Calculated properties

NaCoFeF6 in P-31c | HSE06 | calculated smallest direct gap: 3.29 eV
B1 Ni3 O5 in Pbam, No. 55 | HSE06 | calculated smallest direct gap: 1.20 eV